Computed values

the reaction Ni(dmap)2* → Ni(CH3N(CH3)CH2C(CH3)O)(dmap)* + H* on Al/Ni-terminated NiAl(110) precovered with 2.4 CH3 per nm² (1.64 nm² cell, dmap: 1-dimethylamino-2-propoxide) was studied in harmonic transition-state theory on r2SCAN+rVV10//rev-vdW-DF2 (remark: the same calculation in rev-vdW-DF2 missed its lab check on clean surfaces' barriers; any barrier to entering the layer is left out; may be too fast, as any rise to the separated fragments isn't counted), where its base-10 logarithm of the reaction probability per incident gas molecule at 300 °C, if not blocked by the layer equals 0.0.
An F atom (bonded to Ti) of intact adsorbed TiF4 on clean α-Al<sub>2</sub>O<sub>3</sub>(0001) (coverage = 0.73/nm2) was studied in r2SCAN ΔSCF on r2SCAN+rVV10 geometries (remark: not checked against measurements; partly dissociated, with a bond stretched by over 18%; less sure, as electrons probably drifted into a level that the hole pulls down), where its F 1s binding energy minus that of F bonded to Ti in gaseous TiF<sub>4</sub> equals -3.35 eV and its final-state contribution to the F 1s core-level shift relative to F bonded to Ti in gas-phase TiF<sub>4</sub> equals -1.78 eV.